DFT results

At the strained cells' levels (r2SCAN, without spin-orbit coupling) level, monoclinic Ba2GeAs2 (P21/c, No. 14) shows a DP constant for holes of 1.8 eV. At the strained cells' levels (r2SCAN, without spin-orbit coupling) level, orthorhombic antiperovskite Ca3AsN shows a DP constant for holes of 2.1 eV. According to strained cells' levels (r2SCAN, without spin-orbit coupling), AlSe (P63/mmc) has a DP constant for holes of 4.2 eV. According to strained cells' levels (r2SCAN, without spin-orbit coupling), HfTeSe4 (P2/m) has a DP constant for holes of 2.7 eV. According to strained cells' levels (r2SCAN, without spin-orbit coupling), BiInS3 (P21/m) has a DP constant for holes of 1.7 eV. According to strained cells' levels (r2SCAN, without spin-orbit coupling), monoclinic Cu2Ta4O11 (C2/c, No. 15) has a DP constant for holes of 1.6 eV. At the strained cells' levels (r2SCAN, without spin-orbit coupling) level, tetragonal CuGaSnSe4 (I-4, No. 82) shows a DP constant for holes of 1.3 eV. According to strained cells' levels (r2SCAN, without spin-orbit coupling), orthorhombic RbSb (P212121, No. 19) has a DP constant for holes of 0.9 eV. According to strained cells' levels (r2SCAN, without spin-orbit coupling), orthorhombic MgCd2Se3 (Imm2, No. 44) has a DP constant for holes of 1.5 eV. According to strained cells' levels (r2SCAN, without spin-orbit coupling), triclinic Ag2HgSnTeS3 (P1, No. 1) (temperature: 600, bands: hse06, carriers: holes, doping: 19) has a DP constant for holes of 2.6 eV. At the strained cells' levels (r2SCAN, without spin-orbit coupling) level, GeO (P212121) shows a DP constant for holes of 3.4 eV. At the strained cells' levels (r2SCAN, without spin-orbit coupling) level, corundum-type In2O3 shows a DP constant for holes of 1.0 eV. According to strained cells' levels (r2SCAN, without spin-orbit coupling), orthorhombic BaZnCl4 (Pnna, No. 52) has a DP constant for holes of 1.0 eV. According to strained cells' levels (r2SCAN, without spin-orbit coupling), monoclinic Cd3Se2S (Cc, No. 9) has a DP constant for holes of 1.7 eV. At the strained cells' levels (r2SCAN, without spin-orbit coupling) level, zinc-blende GaAs shows a DP constant for holes of 2.3 eV. According to strained cells' levels (r2SCAN, without spin-orbit coupling), beta-GaSe (temperature: 300, bands: hse06, carriers: holes, doping: 19) has a DP constant for holes of 3.3 eV. At the strained cells' levels (r2SCAN, without spin-orbit coupling) level, monoclinic Cd2ZnTe3 (Cc, No. 9) (temperature: 900, bands: hse06, carriers: holes, doping: 19) shows a DP constant for holes of 2.1 eV. According to strained cells' levels (r2SCAN, without spin-orbit coupling), monoclinic ZnAs2 has a DP constant for holes of 3.0 eV. At the strained cells' levels (r2SCAN, without spin-orbit coupling) level, monoclinic Ca3Ga2P4 (C2/c, No. 15) shows a DP constant for holes of 1.8 eV. At the strained cells' levels (r2SCAN, without spin-orbit coupling) level, corundum-type In2S3 (temperature: 300, bands: hse06, carriers: holes, doping: 19) shows a DP constant for holes of 0.7 eV. At the strained cells' levels (r2SCAN, without spin-orbit coupling) level, tetragonal ordered BeTe0.5Se0.5 (I-42d, No. 122) shows a DP constant for holes of 1.9 eV. According to strained cells' levels (r2SCAN, without spin-orbit coupling), rhombohedral Bi2Te3 (R-3m, No. 166) has a DP constant for holes of 5.0 eV. According to strained cells' levels (r2SCAN, without spin-orbit coupling), tetragonal LaCdAsO (P4/nmm, No. 129) (temperature: 300, bands: hse06, carriers: holes, doping: 19) has a DP constant for holes of 3.7 eV. According to strained cells' levels (r2SCAN, without spin-orbit coupling), tetragonal Li2TiSiO5 (P4/nmm, No. 129) has a DP constant for holes of 2.2 eV.